Simulation summary

With PBE0-D3(BJ)//ωB97X-D3(BJ), we obtain for gaseous RuH2Cl2 (remark: the singlet is spin-contaminated, so the true gap may be twice this) a spin-state splitting (singlet minus triplet) of 32.4 kJ/mol.